Computed values

alpha-cristobalite SiO2 (101) surface carrying 4.9 × 10¹⁴ single silanols/cm², band of the bend of OH bonded to Si (the lower in wavenumber of 2 such; one mode per cell) at the reacting site after the step O-SiMe3* + ZrCp(NMe2)3 → O-Zr(C5H5)(NMe2)2* + SiMe3(NMe2) (earlier: SiMe3(NMe2) binds at O-H and loses NMe2 as HNMe2), 1.6 nm² supercell
functional: r2SCAN+rVV10
remark: such values missed their lab check in r2SCAN+rVV10; the product may have lower forms
ν̃_harm: 1035 cm-1
ν̃_harm with H replaced by ²H: 788 cm-1